DFT results

[LDA] wurtzite GaN with 33.3% Er on the cation sublattice, fully relaxed Ga₃₂Er₁₆N₄₈ supercell, one special quasi-random structure (remark: not checked against measurements): longitudinal acoustic velocity along c (open circuit) = 5.72 km s⁻¹
[PBEsol] wurtzite BeO with Zn on 50% of the cation sites, stress-free, one quasi-random Be24Zn24O48 cell (remark: not checked against measurements): longitudinal acoustic velocity along c (open circuit) = 7.91 km s⁻¹
[PBEsol] wurtzite GaN with 50% Y on the cation sublattice, fully relaxed Ga₂₄Y₂₄N₄₈ supercell, one special quasi-random structure (remark: not checked against measurements): longitudinal acoustic velocity along c (open circuit) = 5.99 km s⁻¹
[HSE06] Zn/Hf co-substituted wurtzite GaN with cation-site fractions of 16.7% Zn and 16.7% Hf, fully relaxed Ga₃₂Zn₈Hf₈N₄₈ supercell, one special quasi-random structure (remark: not checked against measurements): longitudinal acoustic velocity along c (open circuit) = 6.47 km s⁻¹
[r²SCAN+rVV10] wurtzite AlN with La on 8.33% of the cation sites, with the dopants confined to every second basal plane, stress-free, Al44La4N48 cell: longitudinal acoustic velocity along c (open circuit) = 10.04 km s⁻¹
[r²SCAN] wurtzite AlN with 25% Sc on the cation sublattice, (0001) growth plane, +3% biaxial strain, disorder represented by a single quasi-random Al₃₆Sc₁₂N₄₈ supercell (remark: not checked against measurements): longitudinal acoustic velocity along c (open circuit) = 8.84 km s⁻¹
[r²SCAN] wurtzite ZnO with 25% Sr on the cation sublattice, fully relaxed Zn₃₆Sr₁₂O₄₈ supercell, one special quasi-random structure (remark: not checked against measurements): longitudinal acoustic velocity along c (open circuit) = 5.52 km s⁻¹
[PBEsol] Sr/Zr co-substituted wurtzite GaN with cation-site fractions of 12.5% Sr and 12.5% Zr, fully relaxed Ga₃₆Sr₆Zr₆N₄₈ supercell, one special quasi-random structure (remark: not checked against measurements): longitudinal acoustic velocity along c (open circuit) = 6.56 km s⁻¹
[PBEsol] wurtzite AlN with substitutional Zn on 6.25% of cations, charge-compensated by N vacancies on 2.08% of the N sublattice, fully relaxed Al₄₅Zn₃N₄₇ supercell, one special quasi-random structure: longitudinal acoustic velocity along c (open circuit) = 10.22 km s⁻¹
[HSE06] Na/Al co-substituted wurtzite ZnO with cation-site fractions of 4.17% Na and 4.17% Al, fully relaxed Zn₄₄Na₂Al₂O₄₈ supercell, one special quasi-random structure (remark: not checked against measurements): longitudinal acoustic velocity along c (open circuit) = 6.46 km s⁻¹
[r²SCAN] Sc-doped wurtzite GaN with Sc on 33.3% of cation sites, filling adjacent (0001) planes one after another, variable-cell relaxation to zero stress, Ga₃₂Sc₁₆N₄₈ supercell (remark: not checked against measurements): longitudinal acoustic velocity along c (open circuit) = 7.65 km s⁻¹
[LDA] wurtzite Al₀.₇₅Sc₀.₂₅N with 12.5% B on the cation sublattice, fully relaxed Al₃₀Sc₁₂B₆N₄₈ supercell, one special quasi-random structure: longitudinal acoustic velocity along c (open circuit) = 9.06 km s⁻¹
[PBEsol] wurtzite Al0.67Sc0.33N with Zn on 4.17% of the cation sites and Hf on 4.17% of the cation sites, stress-free, one quasi-random Al28Sc16Hf2Zn2N48 cell: longitudinal acoustic velocity along c (open circuit) = 7.68 km s⁻¹
[r²SCAN+rVV10] wurtzite AlN with substitutional Mg on 6.25% of cations, charge-compensated by N vacancies on 2.08% of the N sublattice, fully relaxed Al₄₅Mg₃N₄₇ supercell, one special quasi-random structure: longitudinal acoustic velocity along c (open circuit) = 10.77 km s⁻¹
[PBEsol] wurtzite AlN with 41.7% Sc on the cation sublattice, (0001) growth plane, +3% biaxial strain, disorder represented by a single quasi-random Al₂₈Sc₂₀N₄₈ supercell (remark: not checked against measurements): longitudinal acoustic velocity along c (open circuit) = 7.52 km s⁻¹
[r²SCAN+rVV10] wurtzite GaN with 41.7% Er on the cation sublattice, fully relaxed Ga₂₈Er₂₀N₄₈ supercell, one special quasi-random structure (remark: not checked against measurements): longitudinal acoustic velocity along c (open circuit) = 5.41 km s⁻¹